tetragonal Pd5CuZn3 (I4mm)
functional: GGA-PBEsol
minimum eigenvalue of the electron-phonon resistivity tensor ρ_e-ph at 300 K: 3.62 uOhm cm
resistivity anisotropy ρ_max/ρ_min: 1.18
electron-phonon resistivity at 77 K in the Ziman approximation: 0.67 uOhm cm
temperature coefficient of the phonon-limited resistivity at 300 K: 0.355 % per K
Drude relaxation time at 300 K: 37.3 fs
DFT-PBEsol intraband plasma frequency: 5.87 eV

rhombohedral Y2Fe3Co (R-3m)
functional: GGA-PBEsol
minimum eigenvalue of the electron-phonon resistivity tensor ρ_e-ph at 300 K: 20.69 uOhm cm
mean spin polarization of the phonon-limited electrical conductivity: 25 %
abs(mean current spin polarization), e–ph scattering only: 25 %
maximum current spin polarization in any direction (electron–phonon scattering only): 29 %

BaRh3Ga2 (P6/mmm)
functional: r²SCAN
minimum eigenvalue of the electron-phonon resistivity tensor ρ_e-ph at 300 K: 5.88 uOhm cm
resistivity anisotropy ρ_max/ρ_min: 5.42
phonon-limited resistivity at 77 K from the Ziman formula (r2SCAN): 2.46 uOhm cm
phonon-limited (1/ρ)(dρ/dT) at T = 300 K from r2SCAN: 0.350 % per K
Drude mean free time of electrons at 300 K from the r2SCAN functional: 14.0 fs
unscreened plasma frequency ω_p from the r²SCAN functional: 5.21 eV

cubic NiBe4Zn (F-43m)
functional: GGA-PBEsol
minimum eigenvalue of the electron-phonon resistivity tensor ρ_e-ph at 300 K: 10.73 uOhm cm
resistivity anisotropy ρ_max/ρ_min: 1.00
electron-phonon resistivity at 77 K in the Ziman approximation: 0.77 uOhm cm
temperature coefficient of the phonon-limited resistivity at 300 K: 0.467 % per K
Drude relaxation time at 300 K: 29.4 fs
DFT-PBEsol intraband plasma frequency: 3.94 eV

orthorhombic MgZr3O (Cmcm)
functional: r²SCAN
minimum eigenvalue of the electron-phonon resistivity tensor ρ_e-ph at 300 K: 29.08 uOhm cm

rhombohedral Sc4AsSe3 (R-3m), spin-orbit: if heavy
functional: r²SCAN
minimum eigenvalue of the electron-phonon resistivity tensor ρ_e-ph at 300 K: 35.90 uOhm cm
resistivity anisotropy ρ_max/ρ_min: 1.76
electrical resistivity due to phonon scattering at 77 K in the Ziman approximation, using r2SCAN with any correction for spin-orbit interaction: 5.70 uOhm cm
(1/ρ)(dρ/dT) of the phonon-limited resistivity at 300 K in r2SCAN with any SOC correction: 0.370 % per K
Drude relaxation time at 300 K (r2SCAN, with any spin-orbit correction): 13.8 fs
unscreened plasma frequency (r2SCAN, spin-orbit corrected where applicable): 2.91 eV

Fe2Co3Al (P-3m1)
functional: GGA-PBEsol
minimum eigenvalue of the electron-phonon resistivity tensor ρ_e-ph at 300 K: 4.57 uOhm cm
mean spin polarization of the phonon-limited electrical conductivity: 91 %
abs(mean current spin polarization), e–ph scattering only: 91 %
maximum current spin polarization in any direction (electron–phonon scattering only): 92 %

CrTe (R-3m)
functional: GGA-PBEsol
minimum eigenvalue of the electron-phonon resistivity tensor ρ_e-ph at 300 K: 33.89 uOhm cm
mean spin polarization of the phonon-limited electrical conductivity: 6 %
abs(mean current spin polarization), e–ph scattering only: 6 %
maximum current spin polarization in any direction (electron–phonon scattering only): 71 %

hexagonal Zr4CN3 (P63/mmc)
functional: r²SCAN
minimum eigenvalue of the electron-phonon resistivity tensor ρ_e-ph at 300 K: 14.68 uOhm cm
resistivity anisotropy ρ_max/ρ_min: 3.04
phonon-limited resistivity at 77 K from the Ziman formula (r2SCAN): 1.77 uOhm cm
phonon-limited (1/ρ)(dρ/dT) at T = 300 K from r2SCAN: 0.456 % per K
Drude mean free time of electrons at 300 K from the r2SCAN functional: 9.0 fs
unscreened plasma frequency ω_p from the r²SCAN functional: 4.52 eV

hexagonal V3MoN4 (P-6m2)
functional: GGA-PBEsol
minimum eigenvalue of the electron-phonon resistivity tensor ρ_e-ph at 300 K: 7.69 uOhm cm
resistivity anisotropy ρ_max/ρ_min: 1.41
electron-phonon resistivity at 77 K in the Ziman approximation: 0.24 uOhm cm
temperature coefficient of the phonon-limited resistivity at 300 K: 0.525 % per K
Drude relaxation time at 300 K: 39.5 fs
DFT-PBEsol intraband plasma frequency: 3.60 eV

Y2Cu3Al5 (P4mm)
functional: r²SCAN
minimum eigenvalue of the electron-phonon resistivity tensor ρ_e-ph at 300 K: 11.81 uOhm cm
resistivity anisotropy ρ_max/ρ_min: 1.79
phonon-limited resistivity at 77 K from the Ziman formula (r2SCAN): 2.05 uOhm cm
phonon-limited (1/ρ)(dρ/dT) at T = 300 K from r2SCAN: 0.372 % per K
Drude mean free time of electrons at 300 K from the r2SCAN functional: 14.2 fs
unscreened plasma frequency ω_p from the r²SCAN functional: 4.99 eV

orthorhombic Y4NiN3 (Cmcm), spin-orbit: if heavy
functional: r²SCAN
minimum eigenvalue of the electron-phonon resistivity tensor ρ_e-ph at 300 K: 18.30 uOhm cm
resistivity anisotropy ρ_max/ρ_min: 15.31
electrical resistivity due to phonon scattering at 77 K in the Ziman approximation, using r2SCAN with any correction for spin-orbit interaction: 3.47 uOhm cm
(1/ρ)(dρ/dT) of the phonon-limited resistivity at 300 K in r2SCAN with any SOC correction: 0.403 % per K
Drude relaxation time at 300 K (r2SCAN, with any spin-orbit correction): 19.4 fs
unscreened plasma frequency (r2SCAN, spin-orbit corrected where applicable): 2.90 eV

tetragonal CoNi3Be5 (I4mm)
functional: GGA-PBEsol
minimum eigenvalue of the electron-phonon resistivity tensor ρ_e-ph at 300 K: 9.47 uOhm cm
resistivity anisotropy ρ_max/ρ_min: 1.47
electron-phonon resistivity at 77 K in the Ziman approximation: 0.85 uOhm cm
temperature coefficient of the phonon-limited resistivity at 300 K: 0.447 % per K
Drude relaxation time at 300 K: 22.1 fs
DFT-PBEsol intraband plasma frequency: 4.57 eV

orthorhombic Mn5Co6Ge (Immm)
functional: GGA-PBEsol
minimum eigenvalue of the electron-phonon resistivity tensor ρ_e-ph at 300 K: 28.61 uOhm cm

orthorhombic MgCoAl4 (Pmma), spin-orbit: if heavy
functional: r²SCAN
minimum eigenvalue of the electron-phonon resistivity tensor ρ_e-ph at 300 K: 8.59 uOhm cm
resistivity anisotropy ρ_max/ρ_min: 2.67
electrical resistivity due to phonon scattering at 77 K in the Ziman approximation, using r2SCAN with any correction for spin-orbit interaction: 1.49 uOhm cm
(1/ρ)(dρ/dT) of the phonon-limited resistivity at 300 K in r2SCAN with any SOC correction: 0.396 % per K
Drude relaxation time at 300 K (r2SCAN, with any spin-orbit correction): 21.3 fs
unscreened plasma frequency (r2SCAN, spin-orbit corrected where applicable): 3.99 eV

hexagonal MnPd3 (P63/mmc)
functional: GGA-PBEsol
minimum eigenvalue of the electron-phonon resistivity tensor ρ_e-ph at 300 K: 10.43 uOhm cm
mean spin polarization of the phonon-limited electrical conductivity: 67 %
abs(mean current spin polarization), e–ph scattering only: 67 %
maximum current spin polarization in any direction (electron–phonon scattering only): 74 %

cubic FeNi6Zn (Fm-3m)
functional: GGA-PBEsol
minimum eigenvalue of the electron-phonon resistivity tensor ρ_e-ph at 300 K: 3.70 uOhm cm
mean spin polarization of the phonon-limited electrical conductivity: 75 %
abs(mean current spin polarization), e–ph scattering only: 75 %
maximum current spin polarization in any direction (electron–phonon scattering only): 75 %

HfFe6Sn6 (P6/mmm)
functional: GGA-PBEsol
minimum eigenvalue of the electron-phonon resistivity tensor ρ_e-ph at 300 K: 73.65 uOhm cm
abs(mean current spin polarization), e–ph scattering only: 0.00 %
maximum current spin polarization in any direction (electron–phonon scattering only): 0.00 %

tetragonal SrLaSe2 (P4/mmm), spin-orbit: if heavy
functional: r²SCAN
minimum eigenvalue of the electron-phonon resistivity tensor ρ_e-ph at 300 K: 20.06 uOhm cm
resistivity anisotropy ρ_max/ρ_min: 1.02
electrical resistivity due to phonon scattering at 77 K in the Ziman approximation, using r2SCAN with any correction for spin-orbit interaction: 3.79 uOhm cm
(1/ρ)(dρ/dT) of the phonon-limited resistivity at 300 K in r2SCAN with any SOC correction: 0.350 % per K
Drude relaxation time at 300 K (r2SCAN, with any spin-orbit correction): 14.9 fs
unscreened plasma frequency (r2SCAN, spin-orbit corrected where applicable): 4.02 eV

KSc4B4O2N (P-3m1), spin-orbit: if heavy
functional: r²SCAN
minimum eigenvalue of the electron-phonon resistivity tensor ρ_e-ph at 300 K: 51.37 uOhm cm
resistivity anisotropy ρ_max/ρ_min: 12.82
electrical resistivity due to phonon scattering at 77 K in the Ziman approximation, using r2SCAN with any correction for spin-orbit interaction: 2.90 uOhm cm
(1/ρ)(dρ/dT) of the phonon-limited resistivity at 300 K in r2SCAN with any SOC correction: 0.498 % per K
Drude relaxation time at 300 K (r2SCAN, with any spin-orbit correction): 12.7 fs
unscreened plasma frequency (r2SCAN, spin-orbit corrected where applicable): 2.28 eV

Mn3Al5 (I4/mmm)
functional: GGA-PBEsol
minimum eigenvalue of the electron-phonon resistivity tensor ρ_e-ph at 300 K: 15.72 uOhm cm
mean spin polarization of the phonon-limited electrical conductivity: 20 %
abs(mean current spin polarization), e–ph scattering only: 20 %
maximum current spin polarization in any direction (electron–phonon scattering only): 43 %

rhombohedral HfTaC2 (R-3m)
functional: GGA-PBEsol
minimum eigenvalue of the electron-phonon resistivity tensor ρ_e-ph at 300 K: 13.38 uOhm cm
resistivity anisotropy ρ_max/ρ_min: 1.11
electron-phonon resistivity at 77 K in the Ziman approximation: 1.64 uOhm cm
temperature coefficient of the phonon-limited resistivity at 300 K: 0.452 % per K
Drude relaxation time at 300 K: 8.6 fs
DFT-PBEsol intraband plasma frequency: 6.29 eV

orthorhombic VFe9Co2Si4 (Cmmm)
functional: GGA-PBEsol
minimum eigenvalue of the electron-phonon resistivity tensor ρ_e-ph at 300 K: 24.59 uOhm cm
mean spin polarization of the phonon-limited electrical conductivity: -48 %
abs(mean current spin polarization), e–ph scattering only: 48 %
maximum current spin polarization in any direction (electron–phonon scattering only): 60 %

rhombohedral Ti3B2C2 (R-3m)
functional: GGA-PBEsol
minimum eigenvalue of the electron-phonon resistivity tensor ρ_e-ph at 300 K: 7.55 uOhm cm
resistivity anisotropy ρ_max/ρ_min: 1.08
electron-phonon resistivity at 77 K in the Ziman approximation: 0.22 uOhm cm
temperature coefficient of the phonon-limited resistivity at 300 K: 0.566 % per K
Drude relaxation time at 300 K: 47.2 fs
DFT-PBEsol intraband plasma frequency: 3.62 eV

MgCo2 (Fd-3m)
functional: GGA-PBEsol
minimum eigenvalue of the electron-phonon resistivity tensor ρ_e-ph at 300 K: 8.16 uOhm cm
mean spin polarization of the phonon-limited electrical conductivity: 81 %
abs(mean current spin polarization), e–ph scattering only: 81 %
maximum current spin polarization in any direction (electron–phonon scattering only): 81 %

Zr5BSb3 (P63/mcm)
functional: GGA-PBEsol
minimum eigenvalue of the electron-phonon resistivity tensor ρ_e-ph at 300 K: 23.66 uOhm cm
resistivity anisotropy ρ_max/ρ_min: 1.85
electron-phonon resistivity at 77 K in the Ziman approximation: 4.56 uOhm cm
temperature coefficient of the phonon-limited resistivity at 300 K: 0.383 % per K
Drude relaxation time at 300 K: 22.6 fs
DFT-PBEsol intraband plasma frequency: 2.52 eV

ScZrN2 (P4/nmm), spin-orbit: if heavy
functional: r²SCAN
minimum eigenvalue of the electron-phonon resistivity tensor ρ_e-ph at 300 K: 14.43 uOhm cm
resistivity anisotropy ρ_max/ρ_min: 1.82
electrical resistivity due to phonon scattering at 77 K in the Ziman approximation, using r2SCAN with any correction for spin-orbit interaction: 1.14 uOhm cm
(1/ρ)(dρ/dT) of the phonon-limited resistivity at 300 K in r2SCAN with any SOC correction: 0.459 % per K
Drude relaxation time at 300 K (r2SCAN, with any spin-orbit correction): 8.3 fs
unscreened plasma frequency (r2SCAN, spin-orbit corrected where applicable): 5.89 eV

hexagonal Ti6Si2P (P-62m)
functional: r²SCAN
minimum eigenvalue of the electron-phonon resistivity tensor ρ_e-ph at 300 K: 14.22 uOhm cm
resistivity anisotropy ρ_max/ρ_min: 4.29
phonon-limited resistivity at 77 K from the Ziman formula (r2SCAN): 2.32 uOhm cm
phonon-limited (1/ρ)(dρ/dT) at T = 300 K from r2SCAN: 0.413 % per K
Drude mean free time of electrons at 300 K from the r2SCAN functional: 29.7 fs
unscreened plasma frequency ω_p from the r²SCAN functional: 2.38 eV

Fe3Co9Si4 (Pm-3m)
functional: GGA-PBEsol
minimum eigenvalue of the electron-phonon resistivity tensor ρ_e-ph at 300 K: 9.41 uOhm cm
mean spin polarization of the phonon-limited electrical conductivity: 97 %
abs(mean current spin polarization), e–ph scattering only: 97 %
maximum current spin polarization in any direction (electron–phonon scattering only): 97 %

NbMnFe2Co4 (I4/mmm)
functional: GGA-PBEsol
minimum eigenvalue of the electron-phonon resistivity tensor ρ_e-ph at 300 K: 19.88 uOhm cm
mean spin polarization of the phonon-limited electrical conductivity: 52 %
abs(mean current spin polarization), e–ph scattering only: 52 %
maximum current spin polarization in any direction (electron–phonon scattering only): 52 %

Tb2Ni6ZnAl8Si (Cmmm)
functional: r²SCAN
minimum eigenvalue of the electron-phonon resistivity tensor ρ_e-ph at 300 K: 7.43 uOhm cm
resistivity anisotropy ρ_max/ρ_min: 3.13
phonon-limited resistivity at 77 K from the Ziman formula (r2SCAN): 1.69 uOhm cm
phonon-limited (1/ρ)(dρ/dT) at T = 300 K from r2SCAN: 0.383 % per K
Drude mean free time of electrons at 300 K from the r2SCAN functional: 22.6 fs
unscreened plasma frequency ω_p from the r²SCAN functional: 4.02 eV

orthorhombic SmGaSb2 (C2221)
functional: r²SCAN
minimum eigenvalue of the electron-phonon resistivity tensor ρ_e-ph at 300 K: 26.48 uOhm cm
resistivity anisotropy ρ_max/ρ_min: 9.34
phonon-limited resistivity at 77 K from the Ziman formula (r2SCAN): 7.44 uOhm cm
phonon-limited (1/ρ)(dρ/dT) at T = 300 K from r2SCAN: 0.348 % per K
Drude mean free time of electrons at 300 K from the r2SCAN functional: 11.5 fs
unscreened plasma frequency ω_p from the r²SCAN functional: 3.35 eV